First-principles data

[HSE06 on r²SCAN geometries] amorphous gallium zinc oxide with an atomic Ga:Zn ratio of 5:1, O atom (bonded to 3 Ga; 2.83 Å from the defect) at an O vacancy holding one H (charge +1; as H on metal; the missing O was bonded to 3 Ga; nearest metals Ga at 1.8 Å, Ga at 2.3 Å, Ga at 3.1 Å, Zn at 3.1 Å and Ga at 3.5 Å) (remark: such values missed their lab check; a learned potential made the glass): NQCC C_Q for ¹⁷O = 6.10 MHz
[HSE06 ΔSCF on r²SCAN geometries] zinc-blende ZnS (space group F-43m), Sn on Zn's site, charge 0, atom: Zn with 4 S at 2.33 to 2.34 Å, 4.1 Å from the defect (remark: such values missed their lab check, which had only other elements): change in zinc 2p binding energy from its perfect-crystal value = 0.05 eV